DFT results

A surface Ti atom (bonded to 6 O; 1.4 Å below the adsorbate-free surface's top heavy atom) beside the adsorbed product of the step O-H* + Ti(OEt)4 → O-Ti(OEt)3* + EtOH on (001)-oriented anatase TiO2 after surface hydroxylation (4.7 × 10¹⁴ terminal OH groups/cm²) (coverage = 0.78/nm2) was studied in PBEsol ΔSCF on r2SCAN+rVV10 geometries (remark: its lab check passed, but had no case like this; the real surface's full reconstruction is left out; its calibration, in a metal, may not carry over; the product may have lower forms; less sure for a transition metal in a compound), where its binding energy E_b of the titanium 2p3/2 level with respect to the vacuum level of the surface without adsorbates (calibrated to one measured line) equals 462.68 eV.
Within r2SCAN ΔSCF on r2SCAN+rVV10 geometries, a surface Ti atom (bonded to H and 5 N; 0.1 Å above the adsorbate-free surface's top heavy atom) beside the adsorbed product of the step H2S → SH* + H* (H2S dissociates at a bond to H) on pristine TiN(100) (coverage = 0.86/nm2) (remark: its lab check passed, but had no case like this; its calibration, in a metal, may not carry over; the product may have lower forms) is found to have a binding energy of the Ti 2p3/2 photoemission line (zero at the Fermi level, calibrated using one measured line) of 455.02 eV.
Within r2SCAN ΔSCF on r2SCAN+rVV10 geometries, a surface Ti atom (bonded to 8 Si, and to Cl and Sn of the adsorbate; level with the adsorbate-free surface's top heavy atom; one of 2 alike) beside reacted SnCl4 (split into Cl2Sn (on Si and Ti) and 2 × Cl (on Ti)) on bare C54-phase TiSi2(001) (coverage = 0.64/nm2) (remark: its lab check passed, but had no case like this; the thin slab distorts; the surface is metastable, as it has a lower form; its calibration, in a metal, may not carry over; other products may be lower) is found to have a binding energy of the Ti 2p3/2 photoemission line (zero at the Fermi level, calibrated using one measured line) of 454.16 eV.
A Ti atom (in C6H18N3Ti; bonded to 3 N, and to Ge of the surface) of the adsorbed product of the step Ge-H* + Ti(NMe2)4 → Ge-Ti(NMe2)3* + HNMe2 on H-covered Ge(100)-p(2×1) with all dimers doubly occupied (one H per dimer Ge) (coverage = 0.78/nm2) was studied in PBEsol ΔSCF on r2SCAN+rVV10 geometries (remark: its lab check passed, but had no case like this; its calibration, in a metal, may not carry over; the product may have lower forms; less sure, as electrons probably drifted into a level that the hole pulls down; less sure for a transition metal in a compound), where its binding energy E_b of the titanium 2p3/2 level with respect to the vacuum level of the surface without adsorbates (calibrated to one measured line) equals 459.91 eV.
Within LAK ΔSCF on r2SCAN geometries, a Ti atom (bonded to 1 O at 1.98 Å and 5 N at 2.03 to 2.18 Å; 2.9 Å from the defect's centre; in the electrode's outer plane) at N on O's site (0.7 Å outside the electrode's outer plane) in a stack of O-enriched TiN(001)/monoclinic ZrO2(010)/TiN(001) heterostructure (O excess of 5.5 nm⁻²) (remark: atoms' shifts narrowly missed their lab check; one small model of the interface; includes a wider rearrangement of the stack; atoms move off their sites) is found to have a Ti 2p3/2 CEBE (zero at E_F, scale calibrated to one measured line) of 455.79 eV and a ΔE_B(Ti 2p) relative to the electrode-interior average without the defect of 0.87 eV.